tin telluride (No. 62) by OFR2 => 50th-percentile optical transition energy 2.256 eV
CaSbO3 (No. 148) by r2SCAN+D3(BJ) => 50th-percentile optical transition energy 6.603 eV
Ti3Si4C7 (No. 160) by PBEsol => 50th-percentile optical transition energy 3.666 eV
MgCdAgInS4 (No. 8), +5.4% [001]/[010] shear strain by r²SCAN => 50th-percentile optical transition energy 6.107 eV, ΔE vs. the undeformed cell 3.571 meV/atom, shear component of the stress tensor 0.874 GPa
NaBaAgHfS4 (No. 112) by r²SCAN => 50th-percentile optical transition energy 5.993 eV
Zn8S5Se2Te (No. 156), +1.5% (0001) biaxial strain by TASK => 50th-percentile optical transition energy 7.229 eV
Y3GaO6 (No. 36), pressure: 10 GPa by r²SCAN => 50th-percentile optical transition energy 10.16 eV
xenon (No. 229) by rVV10 => 50th-percentile optical transition energy 9.473 eV
Cs2MgCdAg2S4 (No. 21) by mBJ => 50th-percentile optical transition energy 6.954 eV
CdI2-type silicon disulfide by LDA => 50th-percentile optical transition energy 6.050 eV, relative total energy (I4/mcm phase taken as zero) -19.16 meV/atom
indium niobate (No. 13) by MN15-L => 50th-percentile optical transition energy 7.889 eV
Ga3Al2P4Sb (No. 160), -2.25% (11-20) biaxial strain by TASK => 50th-percentile optical transition energy 5.502 eV
CaGeSe2 (Fd-3m) by WC => 50th-percentile optical transition energy 3.747 eV, directionally averaged hole effective mass (harmonic mean) 1.001 m0
CaTiBr6 (No. 148) by r²SCAN => 50th-percentile optical transition energy 4.601 eV
cadmium orthogermanate (No. 139), in the Pb2GeO4 lattice by LAK => 50th-percentile optical transition energy 5.534 eV
Li2HgSiSe4 (Pmn21) by r²SCAN => 50th-percentile optical transition energy 5.690 eV